With r2SCAN+rVV10, we obtain for polar orthorhombic (Pca21) HfO2 with In on 6.25% of the cation sites and compensating vacancies on 1.56% of the O sites (clamped to the polar phase's (001) plane at +2% biaxial strain, in its own lowest orientation, one quasi-random Hf30In2O63 cell) an effective coordination number around In of 6.0, a mean bond distance of In to its bonded neighbours of 2.191 angstrom, an effective coordination number around Hf of 6.6, a mean bond distance of Hf to its bonded neighbours of 2.137 angstrom, an effective coordination number around O of 3.4 and a mean bond distance of O to its bonded neighbours of 2.139 angstrom. With r2SCAN meta-GGA, we obtain for a Mg-on-Sc substitution paired with a Mg-on-Sc substitution (MgSc–MgSc) in C-type Sc2O3 (q = 0, sites: Sc (6 O at 2.08–2.16 Å) and Sc (6 O at 2.12 Å)) (remark: such values missed their lab check) a ΔEB(O 1s) w.r.t. perfect bulk (initial-state approx., 1 atom, 3.1 Å from defect center) of -0.28 eV, an initial-state O 1s ΔBE referenced to the defect-free host (1 atom, distance to defect center 3.7 Å, algebraic minimum over 2 nonequivalent sites at that distance) of -0.35 eV, an O 1s BE(defective) − BE(pristine), initial state only, single atom, higher-valued of 2 kinds of site at 3.7 Å from the defect centre of -0.10 eV and a ΔEB(O 1s) w.r.t. perfect bulk (initial-state approx., 1 atom, 3.9 Å from defect center) of -0.41 eV. With CCSD(T)//ωB97X-D3(BJ), we obtain for the gas-phase DEA reaction Ta(SiH3)Cl4 + e⁻ → Ta(SiH3)Cl3 + Cl⁻ (remark: not checked against measurements) a 0 K thermochemical threshold energy of 0.33 eV. Calculations on a C atom (in C4F3; bonded to 2 C and F) of reacted hexafluorobutadiene (split into 3 × F (on La) and C4F3 (on La and O)) on bare hexagonal La2O3(0001) (coverage 0.83 per nm²) with HSE06 ΔSCF on r2SCAN+rVV10 geometries (remark: not checked against measurements; other products may be lower; a little less sure, as it converged slowly) yield a shift in C 1s binding energy relative to the C with 2 C and F neighbours in gaseous C4F6 of -1.82 eV. With rev-vdW-DF2, we obtain for Ti(N(CH3)2)2Cl2 adsorbed on Al-terminated Al3Ti(110) precovered with 17.1 Al per nm² (supercell area of 1.4 nm²) a net adsorbate charge (Bader partitioning of the electron density) of -0.85 e, a change in work function due to adsorption of -0.72 eV and a largest harmonic frequency of the adsorbed species of 3031 cm-1. Calculations on the breaking of the Mo-O bond in a cluster model of MoO3, MoO2(OH)-OMoO2OH, on reaction with OH⁻ in the aqueous phase (hydrolysis in 1 M etchant with 3 extra explicit solvent waters) with ωB97M-V/SMD//B3LYP-D4 (remark: this method missed its lab check; the metal has fewer neighbors than in many solids, so may react far more easily than its film; the metal may hold too few waters; ωB97M-V's barriers on metals are below measured ones; forms with a further bridge, which can be much lower, were left out) yield a gas-phase electronic component of the free-energy barrier at 25 °C of 2.2 kJ mol⁻¹, an implicit solvation term in ΔG‡ (25 °C) of 37.8 kJ mol⁻¹, a ΔZPE‡ at 25 °C of -9.8 kJ mol⁻¹, a thermal enthalpy term in the activation free energy at 25 °C of -1.5 kJ mol⁻¹ and a -TΔS term in the Gibbs free energy barrier at 25 °C of 1.2 kJ mol⁻¹. With PBEsol at r2SCAN's lattice, we obtain for a vacancy of Ca next to interstitial H in CaF2 [Fm-3m] (charge -1, C2v symmetry, local vibrational mode: the 3rd highest of 4, a bend or wag of H across its bonds to F and F) a vibrational wavenumber in the harmonic approximation using a cell with 72 sites and a single k point of 1163 cm-1. Calculations on vacancy-mediated Fe diffusion in TiRu [No. 221] (occupying the Ti lattice site, associated with a missing Ti atom) with PBEsol on r2SCAN geometries (remark: the same calculation in r2SCAN missed its lab check; an upper bound) yield an activation energy for diffusion with a frozen-in vacancy concentration of 2.83 eV. With r2SCAN+rVV10, we obtain for the band of the bend of OH bonded to Hf (one mode per cell) at the reacting site before the step O-H* + Ru(EtCp)(dmpd) → O-Ru(EtCp)* + Hdmpd (dmpd = 2,4-dimethylpentadienyl) on hydroxylated monoclinic HfO2(-111), with 2.3 terminal OH and 2.3 bridging OH per nm² (1.3 nm² cell) (remark: such values missed their lab check in r2SCAN+rVV10) a vibrational frequency in the harmonic approximation of 690 cm-1. Calculations on interstitial O near the a-HfO2/a-Al2O3 interface (in amorphous Al2O3, 1.7 Å away from interface 1, relaxed coordination 2 × Al + 1 × Hf in charge state +2 and 3 × Al in charge state -2) with HSE06 hybrid DFT (remark: one site in one model; a metastable level; includes a wider rearrangement of the stack; its depth differs with its charge; this method missed its lab check; includes rebonding) yield an optical (vertical) transition level ε_opt(-1→-2) with respect to the valence band maximum of amorphous HfO2 of 4.49 eV, an E_rel (q: -1 → -2, after the vertical transition) of 2.82 eV, an optical (vertical) transition level ε_opt(-2→-1) with respect to the valence band maximum of amorphous HfO2 of 0.18 eV, an E_rel (q: -2 → -1, after the vertical transition) of 1.48 eV and a ΔQ (-1/-2) of 23.5 amu^½ Å. Calculations on a Be-on-Ga substitution paired with a missing N atom (BeGa–VN) in wurtzite GaN (charge +2, Cs symmetry, local vibrational mode: the 3rd highest of 5, in a phonon gap) with r2SCAN meta-GGA (remark: its lab check passed, but had no case like this) yield a vibrational frequency in the harmonic approximation of 472 cm-1. Calculations on the protonolysis reaction ZrF4(g) + H2O2(g) → Zr(OOH)F3(g) + HF(g) with ωB97X-D3(BJ) yield a r(Zr–O) for the bond formed in the first product of 2.01 angstrom, a first-product Mayer bond order for the newly created Zr–O bond of 1.10, a partial atomic charge (Hirshfeld) on Zr in product 1 of 0.94 e, a length of the newly formed H–F bond in the second product of 0.93 angstrom and a Mayer bond order between the newly bonded H and F atoms in the second product of 0.97.